Simulation summary

crystal & symmetry & system & functional & remark & net spin moment of the cell [μB] & largest spin moment on one atom [μB] \\
\hline
hexagonal NaBeSb & P63/mmc, no. 194 & B substitutional on Be, under -1.6% of biaxial strain in the (0001) plane, 1 in 8 & PBEsol & doubtful: the moment doesn't fit the electron count, so bands are partly filled on this k-mesh & 0.778 & 0.060 \\